First-principles data

a single Ru adatom at a B step (with a triangular microfacet), with Cu in every third site of its edge, of Ru(0001) was studied in transition-state theory on r2SCAN+rVV10 with PBEsol's prefactor (remark: this method missed its lab check on barriers; the program warned about an electronic state; functionals disagree on its spin; the slab's magnetism may be an artefact; the added element's arrangement is assumed), where its k_terrace per path for hopping (T = 25 °C) equals 220 s⁻¹, its k_terrace per path for hopping (T = 100 °C) equals 25000 s⁻¹, its k_terrace per path for hopping (T = 250 °C) equals 5.3e+06 s⁻¹ and its k_terrace per path for hopping (T = 400 °C) equals 1e+08 s⁻¹.
Within r2SCAN ΔSCF, Au on Ga's site in wurtzite GaN [P63mc] (charge -2, atom: N with 3 Ga at 1.87 Å and 1 Au at 2.31 Å, 2.3 Å from the defect) (remark: such values missed their lab check) is found to have a N 1s core-level shift relative to the perfect crystal of -1.73 eV, an initial-state contribution to the N 1s core-level shift relative to the perfect crystal of -1.58 eV and a core-hole screening component of the nitrogen 1s XPS chemical shift vs. the defect-free crystal of -0.15 eV.
Within rev-vdW-DF2, the sublimation 1/2 Ga2(tBu)4(CH5N2)2(s) → GaC9H23N2(g) (CH5N2 has SMILES CN[NH-]) (molecular crystal in the P21/c structure, primitive cell of 4 formula units) (remark: this method missed its lab check on differences between like compounds; this functional's sublimation energies depend on the pseudopotentials) is found to have a static sublimation energy without vibrational contributions of 149.5 kJ mol⁻¹ and a ΔH_sub(298 K) estimated as ΔE_static − 2RT of 144.5 kJ mol⁻¹.
Within HISS, an O vacancy near the interface of amorphous HfO2 on amorphous InGaZnO4 (2.8 Å into the amorphous InGaZnO4 from interface 2, at a site bonded to 1 Ga + 2 In + 1 Zn, Fermi level at the VBM of amorphous InGaZnO4, against O2 molecules) (remark: one site in one model; not checked against measurements) is found to have a formation energy (q = 0) of 4.33 eV.